Q: What does DFT (r2SCAN) give for Hf3Ti2TaN6 [P-6m2]?
A: The heat of formation is -1.77 eV per atom.

Q: What does DFT (r2SCAN) give for potassium auride [Cmcm]?
A: The heat of formation is -0.35 eV per atom.

Q: What does rev-vdW-DF2 give for RbBi(CO3)2 [P21]?
A: The heat of formation is -1.59 eV per atom.

Q: What does r2SCANh give for Ag2AuSn5P6 [I-42m]?
A: The heat of formation is -0.04 eV per atom.

Task: estimate the r2SCAN+rVV10 result for gallium arsenide [P42/mnm].
Answer: heat of formation -0.35 eV per atom
When GaAs (F-43m) is measured, the formation enthalpy is -0.384 eV/atom (298 K).

Q: What does r2SCAN+D4 give for SiS [Pnma]?
A: The heat of formation is -0.13 eV per atom.

Q: What does DFT (r2SCAN) give for WRe6Ir [P-6m2]?
A: The heat of formation is -0.03 eV per atom.

Task: estimate the DFT (r2SCAN) result for Gd5Ti2TaO14 [P1].
Answer: heat of formation -3.60 eV per atom